Compound, Space group, System, Functional, Result, measured
In2Ge2O7, Fd-3m, "+2.4% uniaxial strain along [110], other dimensions held", hybrid DFT (HSE06), computed direct band gap 2.910 eV; energy relative to the unstrained structure 5.702 meV atom⁻¹; axial stress under uniaxial loading (tensile positive) 7.510 GPa, unstrained In2Ge2O7 (C2/m): band gap 4.43 eV
LuAlH6, "R-3m, no. 166", at 4 GPa, DD-r²SCANH, computed direct band gap 4.049 eV, -